Calculated properties

RuOsTe4 (P2/m, #10), 99Ru Mössbauer spectroscopy by r²SCAN → δ(Ru) relative to metallic Ru -0.57 mm/s, eQV_zz(Ru) -0.29 mm/s, EFG V_zz (Ru) -3.70 ×10²¹ V/m², asymmetry parameter η of the Ru EFG tensor 0.82
Fe2PtAu (P4/mmm, #123) by r²SCAN → total magnetic moment per atom 1.66 μB per atom